DFT results

| formula | symmetry | theory | calculated largest gap near E_F [eV] | calculated electronic gap between occupied and empty levels [eV] |
|---|---|---|---|---|
| CrN₂ | P6₃/mmc | DD-r²SCANH | 0.854 | 0.854 |